{"formula": "the gas-phase dissociative ionization e⁻ + VMe → V + CH3⁺ + 2 e⁻", "xc": "CCSD(T)//ωB97X-D3(BJ)", "remark": "not checked against measurements; a ground state's spin is unsure", "thermochemical onset at 0 K [eV]": 11.94}
{"formula": "the aqueous cleavage of the Si-Cl bond of Si(OH)3-Cl by F⁻", "case": "3 further explicit waters, etchant at 1 mol/L, associative path", "xc": "B3LYP-D4/C-PCM", "remark": "this method missed its lab check", "G(top) − G(bottom) at 25 °C for the two points that set the ωB97M-V barrier [kJ mol⁻¹]": 36.9}
{"formula": "the gas-phase reaction TaCl2(OH)3 → TaCl(OH)3 + Cl", "xc": "ωB97M-V//PBE0-D3(BJ)", "bond dissociation enthalpy at 298 K [kJ mol⁻¹]": 412.8, "reaction Gibbs free energy at 298 K and 1 bar [kJ mol⁻¹]": 369, "reaction Gibbs free energy at 500 K and 1 bar [kJ mol⁻¹]": 337, "reaction Gibbs free energy at 700 K and 1 bar [kJ mol⁻¹]": 306}
{"formula": "aminated (001) surface of monoclinic HfO2 with 3.8 bridging NH2 and 3.8 bridging OH groups per nm²", "case": "O atom (in C5H7O2; bonded to C, and to 2 Hf of the surface) of reacted acetylacetone (enol) (split into C5H7O2 (on Hf) and H (on N)), surface coverage 0.95 nm⁻²", "xc": "HSE06 ΔSCF on r²SCAN+rVV10 geometries", "remark": "its lab check passed, but had no case like this; the surface is metastable, as it has a lower form; other products may be lower", "O 1s XPS binding energy referred to the vacuum level of the surface before adsorption and calibrated to a single measured peak [eV]": 536.61, "O 1s chemical shift referenced to the substrate's own O 1s line [eV]": 1.91}
{"formula": "HF-induced Ge-H cleavage in Ge(GeH3)2F-H (Ge cluster model, aqueous)", "case": "plus 3 explicit H2O, etchant conc. 1 M, proceeding associatively", "xc": "r²SCAN-D4/SMD//B3LYP-D4", "remark": "this method missed its lab check", "Gibbs free energy of the reactant complex relative to the separated reactants at 25 °C [kJ mol⁻¹]": 24.3, "ΔG(separated reactants → intermediate adduct) at 25 °C [kJ mol⁻¹]": 35.3, "free energy of the second transition state (Ge–H bond breaking and hydrogen transfer) with respect to the isolated reactants at 25 °C [kJ mol⁻¹]": 100.7, "free energy of the product complex with respect to the isolated reactants at 25 °C [kJ mol⁻¹]": -0.1}
{"formula": "a 4-atom Au cluster on α-cristobalite SiO2(101) with 4.9 single silanols per nm²", "case": "lowest heaped or upright form", "xc": "r²SCAN+rVV10", "remark": "may include a change of the surface itself", "r_min(Au-Au) within the cluster [Å]": 2.53, "distance to the nearest surface O atom [Å]": 2.28, "Bader charge transfer from the cluster to the support (positive when the cluster loses electrons) [e]": -0.09, "net spin magnetization of the cluster by Hirshfeld partitioning [μB]": 0.0, "cluster–support adhesion energy, E_adh (gas-phase cluster fixed in the adsorbed geometry as reference, positive for binding) [eV]": 1.97}
{"formula": "amorphous oxide with a metal composition of In:Ga:Zn = 5:1:6", "case": "In atom (bonded to 6 O at 2.17 to 2.38 Å), melt-quench model no. 1, without defects", "xc": "r²SCAN", "remark": "such values missed their lab check, which had only other elements; a learned potential made the glass", "¹¹⁵In quadrupole coupling C_Q (eQV_zz/h) [MHz]": -162, "ηQ": 0.58}
{"formula": "CH3C(CH2)CH3 on Ru(10-11)", "xc": "optB88-vdW//rev-vdW-DF2", "remark": "the same calculation in rev-vdW-DF2 missed its lab check on binding energies", "harmonic ΔG_ads at 200 °C, 10 Pa [eV]": -0.23, "harmonic ΔG_ads at 300 °C, 10 Pa [eV]": 0.04, "harmonic ΔG_ads at 400 °C, 10 Pa [eV]": 0.30}
{"formula": "CH4 adsorbed on Ir(111) with a precoverage of 5.8 CH3C nm⁻²", "case": "supercell area of 1.03 nm²", "xc": "optB88-vdW//rev-vdW-DF2", "remark": "the same calculation in rev-vdW-DF2 missed its lab check on clean surfaces", "adsorption energy (negative values indicate binding) [eV]": -0.30, "shift in adsorption energy vs. the clean surface (positive if weaker) [eV]": -0.12}
{"formula": "gaseous BBr3(CO)", "case": "name: tribromo(carbonyl)boron", "xc": "ωB97M-V//ωB97X-D3(BJ)", "Br 4p character of the orbital vacated on vertical ionization [%]": 100, "r.m.s. radius of the orbital that loses an electron on vertical ionisation [Å]": 2.3}
{"formula": "NH2/NH-terminated a-Si3N4 (4.3 NH2 nm⁻², 4.3 NH nm⁻²)", "case": "F atom (bonded to Si of the surface; the lower in binding energy of 2 such) of reacted F2 (split into 2 × F (on Si)), surface coverage 0.86 nm⁻²", "xc": "PBEsol ΔSCF on r²SCAN+rVV10 geometries", "remark": "its lab check passed, but had no case like this; one small patch, and a learned potential made the glass; the surface is metastable, as it has a lower form; other products may be lower", "F 1s XPS binding energy referred to the vacuum level of the surface before adsorption and calibrated to a single measured peak [eV]": 689.57}
{"formula": "gaseous CuF2", "case": "name: copper difluoride", "xc": "ωB97M-V//ωB97X-D3(BJ)", "F 2p character of the orbital vacated on vertical ionization [%]": 76, "Cu 3d character of the orbital vacated on vertical ionization [%]": 23, "r.m.s. radius of the orbital that loses an electron on vertical ionisation [Å]": 1.6}
{"formula": "loss of one N atom from adsorbed CH2N to the W(110) surface, leaving CH2* and N*", "xc": "harmonic transition-state theory on RPBE//rev-vdW-DF2", "log10(k1/s⁻¹), forward step, T = 200 °C": 3.7, "log10(k1/s⁻¹), forward step, T = 300 °C": 5.4, "log10(k1/s⁻¹), forward step, T = 400 °C": 6.6, "log10 of the reverse rate constant in s⁻¹ at 300 °C, per site at unit coverages": -2.1}
{"formula": "SnS-type GeSe monolayer", "case": "at +4% strain along the zigzag axis with the other axis held, uniform polarization reversal at fixed lattice", "xc": "HSE06 on r²SCAN+rVV10 geometries", "remark": "not checked against measurements; not at this method's own saddle", "transition barrier between opposite polarization states [meV per 4-atom cell]": 330.20}
{"formula": "3C-silicon carbide", "case": "Cl substituting for C", "xc": "r²SCAN with HSE06 band edges + a hydrogenic model with r²SCAN's band mass", "trap level Et − Ev (1+/0) [eV]": 2.19, "trap depth Ec − Et (1+/0) [eV]": 0.04}
{"formula": "a-InGaZnO4 (low density, 5.24 g/cc)", "case": "O atom (bonded to 3 Ga; 3.93 Å from the defect) at interstitial H (charge -1; as H on metal; nearest metals Zn at 1.7 Å, Zn at 1.8 Å, Ga at 3.3 Å, In at 3.5 Å and In at 3.6 Å)", "xc": "r²SCAN", "remark": "such values missed their lab check; a learned potential made the glass; usually not the lowest form at this charge; includes a lasting rearrangement of the glass", "oxygen-17 quadrupolar coupling C_Q [MHz]": 5.16, "ηQ": 0.47}
{"formula": "surface-bound Al(CH3CH(CH2)CH3)I2 on the (110) facet of gamma-phase TiAl terminated by aluminum atoms", "xc": "rev-vdW-DF2", "remark": "some starts fell apart, so it may be short-lived", "nearest surface Ti distance from adsorbate Al [Å]": 2.76, "nearest-neighbor distance from adsorbate Al to surface Al [Å]": 2.94, "nearest surface Al distance from adsorbate I [Å]": 2.70, "d_Al–C of the adsorbed species [Å]": 2.01, "adsorbate C–C bond length [Å]": 1.53, "largest Al-I bond length inside the adsorbate [Å]": 3.02}
{"formula": "crystalline germanium (Fd-3m) with 2.0×10²⁰ cm⁻³ of bismuth impurities occupying 0.463% of the lattice sites", "case": "periodic neutral impurities, r2SCAN lattice of the undoped host, spin-orbit coupling neglected, conduction band minimum taken at the L point", "xc": "LAK on r²SCAN geometries", "remark": "not checked against measurements", "Γ-valley energy relative to the conduction band minimum in the undoped host [eV]": 0.032, "change in Γ-valley energy upon doping, measured from the conduction band edge [eV]": -0.016, "height of the valley at 0.81 of the Γ-to-X distance above the bottom of the conduction band in the pure host [eV]": 0.301, "change from undoped to doped in the band-edge-referenced energy of the conduction valley 0.81 of the way from the zone centre to X [eV]": -0.005}
{"formula": "sapphire (aluminium oxide)", "case": "C–C defect pair (C(O)–C(O)), charge +2, C1 symmetry, local vibrational mode: the only one, mainly a stretch of C-C", "xc": "r²SCAN", "modal KE fraction on the other defect C": 0.50, "fraction of the mode's kinetic energy on one of the two C atoms of the defect": 0.50, "inclination to the c axis of the motion of the other atom of the defect's carbon pair [degrees]": 36}
{"formula": "unsupported (112) nanosheet comprising 10 cationic layers of t-ZrO2 (P42/nmc)", "case": "pristine surface, indexed using lattice parameters 3.6, 3.6 and 5.2 Å", "xc": "r²SCAN+rVV10", "remark": "this method missed its lab check", "bulk-referenced out-of-plane strain between cation planes 1 and 2 (labeled from the surface, two-face average) [%]": -16.2, "bulk-referenced out-of-plane strain between cation planes 2 and 3 (labeled from the surface, two-face average) [%]": 9.9, "bulk-referenced out-of-plane strain between cation planes 3 and 4 (labeled from the surface, two-face average) [%]": -1.5, "bulk-referenced out-of-plane strain between cation planes 4 and 5 (labeled from the surface, two-face average) [%]": 0.3, "bulk-referenced out-of-plane strain between cation planes 5 and 6 (labeled from the surface, two-face average) [%]": 0.1}
{"formula": "perovskite-phase SrTiO3 with Y occupying 6 of the Sr sites and Al occupying 6 of the Ti sites in 8 formula units", "case": "quasi-random site occupation (one cell), zero-stress geometry", "xc": "PBEsol", "remark": "not checked against measurements", "energy with respect to 0.25 SrTiO3 + 0.75 YAlO3 in their perovskite phases [meV per formula unit]": 151.5}
{"formula": "zinc-blende InAs", "sg": "F-43m", "case": "interstitial Si, charge +2, no free-carrier scattering, 1e20 defects/cm³", "xc": "PBEsol (partly with r²SCAN force constants) + T-matrix and Boltzmann transport", "remark": "the same calculation in r2SCAN missed its lab check on dopants that give free carriers; the defect's scattering is probably a little low; the host's gap nearly or wholly closes in this functional", "κph at T = 200 K [W/(m K)]": 20.1, "κph at T = 400 K [W/(m K)]": 10.2, "κph at T = 600 K [W/(m K)]": 6.66}
{"formula": "Mg-Ta co-doped wurtzite AlN with 16.7% Mg and 8.33% Ta on the cation sites", "case": "(0001) film, +2% biaxial strain, one Al36Mg8Ta4N48 SQS", "xc": "PBEsol", "remark": "the same calculation in HSE06 missed its lab check", "computed band gap (counting any defect levels) [eV]": 2.1}
{"formula": "gas-phase reaction AlMe2(Me-amd) → AlMe(Me-amd) + Me", "case": "Me-amd: N,N'-dimethylacetamidinato", "xc": "a collision-limit estimate on CCSD(T)//PBE0-D3(BJ)", "remark": "not checked against measurements", "log₁₀ of the upper-bound high-pressure-limit rate coefficient in s⁻¹ at 200 °C": -20.6, "log₁₀ of the upper-bound high-pressure-limit rate coefficient in s⁻¹ at 300 °C": -13.7, "log₁₀ of the upper-bound high-pressure-limit rate coefficient in s⁻¹ at 400 °C": -9.0}
{"formula": "tetragonal PbTiO3(001) film (space group P4mm) between two short-circuited RuO2-terminated SrRuO3(001) electrodes", "case": "17 cation planes thick, ending in PbO, cubic perovskite SrRuO3 strained to fit the film, abrupt single-domain model, with Ba in place of all the outermost cations at its top interface, at the top electrode", "xc": "spin-polarized r²SCAN+rVV10 on geometries relaxed without spin", "remark": "the same calculation in r2SCAN+rVV10 missed its lab check; carriers spilled into the film in r2SCAN+rVV10, so barriers and fields reflect a pinned band edge, not the interface; sensitive to spin; a band edge is near the Fermi level in r2SCAN+rVV10, so carriers may spill into the film; includes any change in the interface's bonding", "n-type Schottky barrier for P away from the electrode relative to P toward it [eV]": 1.69}
{"formula": "(111)-oriented silicon in which every top surface atom carries one H atom", "case": "etch step (*Si)GeH(OH)2 + HCl(g) → *SiH + GeHCl(OH)2(g) (HCl breaking the last Ge-Si back bond), cell area 1.15 nm²", "xc": "rev-vdW-DF2//r²SCAN+rVV10", "remark": "r2SCAN+rVV10 missed its lab check on barriers", "reaction barrier measured from the adsorbed initial state [eV]": 1.50, "barrier height relative to the separated reactants [eV]": 1.12, "reverse barrier from the adsorbed products [eV]": 1.57}
{"formula": "niobium metal", "sg": "No. 229", "case": "shear plane (123), shear direction [-1-11], remaining stresses zero", "xc": "PBEsol", "true shear stress at a shear strain of 1.4% [GPa]": 0.47, "true shear stress at a shear strain of 2.4% [GPa]": 0.66, "true shear stress at a shear strain of 3% [GPa]": 0.70, "true shear stress at a shear strain of 3.5% [GPa]": 0.74, "true shear stress at a shear strain of 7% [GPa]": 2.19, "true shear stress at a shear strain of 10.5% [GPa]": 3.99}
{"formula": "gaseous GeMe(NH2)2", "case": "name: diamido(methyl)germanium", "xc": "CCSD(T)//ωB97X-D3(BJ)", "remark": "not checked against measurements", "vertical ionisation energy (VIE) [eV]": 6.98, "adiabatic ionization energy [eV]": 5.86, "vertical first electron affinity [eV]": 0.69, "adiabatic EA [eV]": 1.43, "anion vertical electron detachment energy (VEDE) [eV]": 2.33}
{"formula": "gas-phase reaction SnCl2(OMe2) → SnCl2 + Me2O", "xc": "PBE0-D3(BJ)", "remark": "not checked against measurements", "bond dissociation enthalpy at 298 K [kJ mol⁻¹]": 66.7, "ΔS_rxn at 298 K and 1 bar [J/(mol K)]": 146}
{"formula": "cobalt", "sg": "No. 194", "case": "unsupported Ø 0.93 nm nanowire with [10-10] axial orientation, made, 28 atoms in one repeat length", "xc": "PBEsol", "remark": "not checked against measurements", "E − E_bulk per atom at 0 K [eV/atom]": 0.853, "surface excess energy based on nominal area at 0 K [J m⁻²]": 3.08}
{"formula": "gas-phase reaction CdEt2 → CdHEt + C2H4", "xc": "transition-state theory on CCSD(T)//PBE0-D3(BJ)", "remark": "not checked against measurements", "log10 of the high-pressure-limit unimolecular rate constant k∞ in s⁻¹ at 200 °C": -10.9, "log10 of the high-pressure-limit unimolecular rate constant k∞ in s⁻¹ at 300 °C": -6.7, "log10 of the high-pressure-limit unimolecular rate constant k∞ in s⁻¹ at 400 °C": -3.7}
{"formula": "wurtzite beryllia", "sg": "No. 186", "case": "H at an interstitial site, q = +1, defect density 1×10²⁰ cm⁻³, without phonon-carrier scattering, orientational average", "xc": "HSE06 (partly with r²SCAN force constants) + T-matrix and Boltzmann transport", "remark": "the same calculation in r2SCAN missed its lab check on dopants that give free carriers; the defect's scattering is probably a little low; rough, as an atom is too loosely held to be harmonic", "κph at T = 200 K [W/(m K)]": 247, "κph at T = 400 K [W/(m K)]": 143, "κph at T = 600 K [W/(m K)]": 102}